Simulation summary

In-Ga-O in the amorphous phase (In:Ga at. ratio 2:1), mean spectrum of 8 random O atoms, defect-free quenched configuration #5, spectral broadening 1 eV, measured ZnO peak used as the energy calibration standard; r2SCAN with half a core hole (remark: such values missed their lab check; a learned potential made the glass); onset energy of the oxygen K-edge NEXAFS spectrum at the 0.25 Mb level: 531.85 eV; center of gravity of the O K-edge absorption from 528 to 548 eV: 538.77 eV; 1st peak energy in O K-XANES (of 2 peaks): 534.3 eV; absorption peak position E_peak at the O K edge (peak 2 of 2): 539.8 eV